First-principles data

Formula & Symmetry & System & Functional & Remark & Result \\
\hline
reaction Ru(dmbd)(CO)3* → Ru(CH3C(CH2)C(CH2)CH2)(CO)3* + H* on Al-terminated RuAl(100) precovered with 6.2 CH3 per nm² & - & 1.61 nm² cell, dmbd: 2,3-dimethylbutadiene & RPBE//rev-vdW-DF2 & the barrier may be too high, as the path starts above the reactants' lowest state; it binds differently on the clean surface & energy of the transition state less that on the clean surface, both relative to the gas 3.59 eV \\
(101)-oriented alpha-cristobalite SiO$_{2}$ with 4.9 Q3 Si-OH surface sites per nm² & - & band of the O-H stretch of weakly hydrogen-bonded OH bonded to Si (the lower in wavenumber of 2 such; 2 modes per cell) at the reacting site before the step O-H* + SiMe3(NEt2) → O-SiMe2(NEt2)* + CH4, A$_{cell}$ = 1.6 nm² & PBEsol & not checked against measurements; rough, from few k-points & infrared intensity (per cell, summed over both in-plane directions) 1100 km/mol \\
initially unpassivated silver (100) surface with fluorine adsorbed to an areal density of 24.1 atoms/nm² & - & reaction HF(g) → F(surface) + 1/2 H2(g), A = 1.33 nm² per surface cell & RPBE//r²SCAN+rVV10 & r2SCAN+rVV10 missed its lab check; a rebuilt layer, which a real surface needn't reach & mean reaction energy (from zero up to this coverage) 0.76 eV \\
diamond cubic Si & Fd-3m & B on Si's site next to Ga on Si's site, charge 0, atom: Si with 3 Si at 2.34 to 2.37 Å and 1 Ga at 2.41 Å, 2.4 Å from the defect & PBEsol ΔSCF on r²SCAN geometries & such values missed their lab check; the ground state's spin is unsure; HSE06 may give another structure; one k-point can split like atoms by about 0.3 eV; the frozen core may make Si's shifts 10 to 20% too large; less sure, as charge may have moved towards the hole & core-level Si 2p binding-energy shift (relative to the perfect crystal) -0.49 eV \\
GaSb & F-43m & under uniaxial strain perpendicular to (100), in-plane lattice parameters fixed & RPBE & not checked against measurements & ideal strength in uniaxial strain (first peak of the true stress) 10.3 GPa; engineering tensile strain at the peak stress 33 % \\
β-Si$_{3}$N$_{4}$(0001) with 6.0 NH$_{2}$/nm² and 6.0 NH/nm² & - & band of the antisymmetric N-H stretch of weakly hydrogen-bonded NH2 bonded to Si (3 modes per cell) at the reacting site before the step N-H* + Ru(EtCp)(dmpd) → N-Ru(EtCp)* + Hdmpd (dmpd = 2,4-dimethylpentadienyl), A$_{cell}$ = 1.5 nm² & rev-vdW-DF2 & not checked against measurements & infrared intensity (per cell, field normal to the surface) 11 km/mol \\
clean Ru(0001) & - & intact adsorbed 2,2,6,6-tetramethyl-3,5-heptanedione (enol), adsorbate coverage of 0.63 per nm² & r²SCAN on r²SCAN+rVV10 geometries & - & work function with the adsorbate 4.06 eV \\
amorphous ternary oxide containing indium and gallium in a mole ratio of 2 to 1 & - & O atom (bonded to 4 In; 3.53 Å from the defect) at interstitial H (charge +1; as a hydroxyl; nearest metals In at 2.5 Å, In at 2.7 Å, In at 2.7 Å, In at 2.8 Å and In at 2.9 Å) & r2SCAN & not checked against measurements; a learned potential made the glass; without the cell's charged background, about 0.2 eV higher per unit of positive charge; with the core hole its sign may differ & initial-state O 1s binding-energy shift (relative to its element's mean in the defect-free film) 0.30 eV; initial-state O 1s binding-energy shift (relative to the same atom without the defect) 0.05 eV \\
[Ir(C$_{3}$H$_{4}$N$_{2}$)(OH)(H$_{2}$O)$_{4}$]²⁺ complex in water & - & octahedral, singlet, ligand bound by 1 ring N, protonated at ring N; ligand, in any protonation state: imidazole & ωB97M-V/SMD//B3LYP-D4 with no outer waters & - & HOMO energy -9.150 eV; LUMO energy (may be a diffuse state) 0.392 eV; continuum solvation energy -881.7 kJ/mol; dipole moment (about the center of mass) 8.12 D \\
amorphous ternary oxide containing indium and gallium in a mole ratio of 1 to 2 & - & Ga atom (bonded to 4 O; 3.99 Å from the defect) at an O vacancy holding one H (charge -1; as H on metal; the missing O was bonded to 1 In and 3 Ga; nearest metals Ga at 1.7 Å, Ga at 1.9 Å, Ga at 2.2 Å, In at 2.5 Å and Ga at 3.4 Å) & LAK on r²SCAN geometries & such values missed their lab check; a learned potential made the glass; it may ionize in a larger cell; metals trap two of the electrons, and in HSE06 such forms are almost never as stable as charge +1 & quadrupole coupling C_Q of ⁷¹Ga -21.9 MHz \\
La in place of Hf at the 180° domain wall on (010) in polar orthorhombic (Pca21) HfO2 & - & with the tetragonal pattern reversed and the polar layers in register, which is locally Pbca, at +1% biaxial strain across the polar axis, charge -1, defect at (0, 0, 0) of the non-polar parent's cell, one defect per 53 Å² of wall & r²SCAN+rVV10 & not checked against measurements; uncorrected for its images' field, which can attract the wall & binding energy to the wall (positive if they attract) 0.090 eV; size of its energy difference between the two domains 0.000 eV \\
tungstenite (WS$_{2}$) & P6$_{3}$/mmc & Mo–C defect pair (Mo$_\text{W}$–C$_\text{S}$), 2H polytype, at the measured lattice, charge 0, Cs symmetry, atom: the defect's C, with 2 W and 1 Mo as neighbours & r2SCAN & - & single-atom (Einstein) wavenumber (stiffest axis, with all other atoms held) 654 cm-1; single-atom (Einstein) wavenumber (middle axis, with all other atoms held) 628 cm-1; single-atom (Einstein) wavenumber (softest axis, with all other atoms held) 604 cm-1 \\
ordered Hf$_{0.5}$Zr$_{0.5}$O$_{2}$ & Pc & La–F defect pair (La$_\text{Zr}$–F$_\text{O}$), polar orthorhombic phase, Hf and Zr in alternate (001) planes, charge -1, spin 1/2, on the O site with 1 Hf and 2 Zr at a mean 2.11 Å, about C1 symmetry, nucleus: O with 2 Zr at 2.01 to 2.21 Å and 1 Hf at 2.08 Å, 2.21 Å from the atom with the most spin & PBEsol on HSE06 geometries & this charge is never the stable one & isotropic ¹⁷O hyperfine coupling a -3.35 MHz; axial ¹⁷O hyperfine coupling b (A∥ = a + 2b) -2.76 MHz; quadrupole coupling eQVzz/h of ¹⁷O 1.55 MHz; net spin on the atom (in its Voronoi cell) 0.048 electrons \\
fluorinated wurtzite ZnO(0001) (5.6 bridging F nm⁻²) & - & etch step *ZnF2 + *O + HF(g) + HF(g) → *ZnF2-F + *O-H + HF(g), where F is shared with Zn and Zn (HF splitting its H-F bond over ZnF2 and O, with a second HF as the proton's relay), 1.08 nm² slab model & rev-vdW-DF2//r²SCAN+rVV10 & not checked against measurements; a barrierless path may exist; a higher saddle may lie on the way; other bonds change too; the polar slab has an unscreened field; the saddle covers only a later part of the step & overall barrier (largest rise from any state to a later one, desorption included) 1.11 eV \\
amorphous In-Ga-Zn oxide (In:Ga:Zn = 2:1:2) & - & O atom (bonded to 1 In, 1 Ga and 1 Zn at 1.80 to 2.10 Å), defect-free, quenched sample 5 & HSE06 on r²SCAN geometries & such values missed their lab check; a learned potential made the glass; the sign means little, as η is near 1 & quadrupole coupling C_Q of ¹⁷O -3.60 MHz \\
surface step Mo(CH$_{2}$CHCH$_{2}$)$_{4}$* + O* → Mo(CH$_{2}$CHCH$_{2}$)$_{3}$(CH$_{2}$CHCH)* + OH* on an Mo(110) slab carrying 9.1 preadsorbed O atoms per nm² & - & lateral cell area: 1.75 nm² & RPBE//rev-vdW-DF2 & - & activation barrier from the separately adsorbed reactants 1.99 eV \\
gaseous InCpMe & - & name: (cyclopentadienyl)(methyl)indium & G0W0@ωB97X-D3(BJ)//ωB97X-D3(BJ) & not checked against measurements & binding energy of occupied level 7 (counted from the highest, with levels of like energy grouped) 13.4 eV; binding energy of occupied level 8 (counted from the highest, with levels of like energy grouped) 13.9 eV; binding energy of occupied level 9 (counted from the highest, with levels of like energy grouped) 13.9 eV; binding energy of occupied level 10 (counted from the highest, with levels of like energy grouped) 17.2 eV; binding energy of occupied level 11 (counted from the highest, with levels of like energy grouped) 17.7 eV; binding energy of occupied level 12 (counted from the highest, with levels of like energy grouped) 21.3 eV \\
a single Rh adatom on two layers of pseudomorphic Rh on Cu(111) & - & - & transition-state theory on RPBE & not checked against measurements; the adatom is partly embedded, or the surface buckles under it; probably depends on the cell's size; the added element's arrangement is assumed; the prefactor is assumed, and may be tenfold off & rate per path of hopping in the second easiest direction (25 °C) 6.5e+10 s⁻¹; rate per path of hopping in the second easiest direction (100 °C) 2e+11 s⁻¹ \\
initially bare monoclinic HfO2(-111), then modified (added HF: 3.1 per nm²) & - & recoil ejection of HfF from the surface, kick along the outward normal to the group HfF as a whole, which has 5 Hf-O bonds to the surface and whose Hf lies 2.23 Å below the highest atom, 1.31 nm² cell at 0 K & r²SCAN+rVV10 on r²SCAN geometries & not checked against measurements & frozen-atom removal energy (to take neutral HfF far away with every atom frozen) 20.44 eV \\
GaN(000-1) with adsorbed H & - & reaction SiH2(g) + H* → SiH3* (insertion in a surface bond) at a surface N atom, three-quarters of the surface atoms H-terminated, A = 1.05 nm² per cell & HSE06-D3(BJ)//r²SCAN+rVV10 & not checked against measurements; a structure isn't fully relaxed & transition-state energy (relative to the separated reactants) 0.17 eV \\
interstitial In near the interface of amorphous HfO2 on amorphous InGaZn4O7 & - & 2.7 Å into the amorphous HfO2 from interface 1, bonded to 5 O at charge +3, bonded to 2 Hf + 3 O at charge +1 & TASK & one site in one model; shallow levels aren't counted & stable charge across the gap of amorphous InGaZn4O7 3 e \\
reaction Pt(CH3)3(Cp)* → Pt(CH3)2(Cp)* + CH3* on Si-terminated PtSi(011) (axes b < a < c) precovered with 3.8 N(CH3)2 per nm² & - & lateral cell area: 1.58 nm² & harmonic transition-state theory on RPBE//rev-vdW-DF2 & may be too fast, as any rise to the separated fragments isn't counted & log10 of the reaction probability per collision from the gas (300 °C, if the layer doesn't block it) -22.9 \\
SiH$_{2}$Cl adsorbed on Si-terminated tetragonal WSi$_{2}$(112) precovered with 9.6 CO per nm² & - & lateral cell area: 1.24 nm² & rev-vdW-DF2 & the surface itself rearranges; the layer rearranges into a lower form than its reference; the layer has a lower arrangement that the search missed; the search may have missed a lower arrangement of the layer; may include a further rebuilding of the surface; the layer is metastable & shortest bond from adsorbate Si to surface Si 2.38 Å; Si-H bond length within the adsorbate 1.49 Å; Si-Cl bond length within the adsorbate 2.07 Å \\
2H-MoS$_{2}$ & P6$_{3}$/mmc & Ti–O defect pair (Ti$_\text{Mo}$–O$_\text{S}$), 2H polytype, at the measured lattice, charge 0, atom: Mo with 1 O at 2.05 Å and 5 S at 2.39 to 2.41 Å, 2.0 Å from the defect & PBEsol ΔSCF on r²SCAN geometries & such values missed their lab check, which had only other elements & core-level Mo 3d binding-energy shift (relative to the perfect crystal) -0.04 eV \\